DFT results

Formula  Space group  System  Theory  Remark  Isotropic ⁴³Ca hyperfine coupling a [MHz]  Axial ⁴³Ca hyperfine coupling b (A∥ = a + 2b) [MHz]
wurtzite GaN  P63mc  Ca on Ga's site next to Mg on Ga's site, charge -1, spin 1/2, about Cs symmetry, nucleus: Ca with 4 N at 2.21 to 2.26 Å, part of the defect, 2.23 Å from the atom with the most spin  PBEsol on HSE06 geometries  the isotropic part lacks core polarization  1.15  -6.52